Ti-doped InGaZnO₄ (R3m, 25% of Zn sites substituted, 3.1×10²¹ cm⁻³), crystal with Ga and Zn in separate layers, periodic array of neutral dopants, at the undoped r2SCAN lattice, site symmetry m, no spin-orbit coupling by LAK on r2SCAN geometries (remark: not checked against measurements; another form is close in energy, and other methods may prefer it; the valence band edge is ill-defined) → mean energy of the third-lowest majority-spin Ti d level in the conduction band (above the valence band edge) 4.25 eV, bottom of the third-lowest majority-spin Ti d level in the conduction band (above the valence band edge) 4.05 eV, top of the third-lowest majority-spin Ti d level in the conduction band (above the valence band edge) 4.45 eV, filling of the third-lowest majority-spin Ti d level in the conduction band 0.0 %, share on Ti of the third-lowest majority-spin Ti d level in the conduction band 76 %